Calculated properties

TM gives BaAg2SnS2Se2 [C2] (+2% biaxial strain in the (001) plane) a volume of 26.5 Å^3/atom.

r²SCAN gives PtBiTe [Pmn2₁] a volume of 26.4 Å^3/atom.